When ZrBe8Si7As4P12 (P1) is calculated with hybrid DFT (HSE06), the E_f is -0.40 eV per atom.